r2SCAN run on monoclinic Pb2Pd2K (space group C2/m, no. 12) finished: magnetic moment = 0.00 μB/atom